First-principles data

* clean Ru(0001), reaction [CH3S]* + Hf(NMe2)4 → NMe2* + [CH3S]Hf(NMe2)3 (Hf(NMe2)4 = tetrakis(dimethylamido)hafnium) at a full inhibitor layer of methanethiol (bound by MeSH → CH3S* + ½ H2; 6.3 per nm²), less one molecule per cell,, A = 1.57 nm² per cell: r²SCAN+rVV10 (remark: not checked against measurements) reaction energy (from the separated reactants to the separated products) 1.55 eV
* titanium disilicide (TiSi2) (space group Fddd, #70), O interstitial migration: RPBE on rescaled r²SCAN geometries (remark: not checked against measurements; reaching this path from the most stable site may cost more) migration barrier for diffusion in three dimensions (without zero-point energy) 0.47 eV, migration barrier for diffusion in three dimensions (with zero-point energy from r2SCAN) 0.44 eV
* clean c-TaN(100) with a distorted structure, C atom (bonded to H and 2 C, and to Ta of the surface; C-C 1.40 to 1.43 Å, C-surface Ta 2.74 Å) of intact adsorbed aniline, surface coverage 0.65 nm⁻²: r²SCAN+rVV10 (remark: the thin slab distorts; the surface is metastable, as it has a lower form) bond length C-H 1.09 Å, height above the adsorbate-free surface's top heavy atom 1.8 Å
* clean Mo(110), C atom (bonded to 2 H and 2 C) of intact adsorbed EtCOOH, surface coverage 0.89 nm⁻²: PBEsol ΔSCF on r²SCAN+rVV10 geometries (remark: its lab check passed, but had no case like this) core-level C 1s binding energy (from the Fermi level, calibrated to one measured line) 285.24 eV